Computed values

iridium ditelluride (space group #12), Al(Ir) center, +0.75% equibiaxial strain parallel to (11-20), Al doping level 12.5% | PBE+D3(BJ) | a-axis lattice constant: 6.874 Å | b: 3.957 Å | cell parameter along the c axis: 5.330 Å | average nearest-neighbor distance at the 6-coordinate dopant site: 2.780 Å | atomic volume change ΔΩ/Ω0: 1.124 %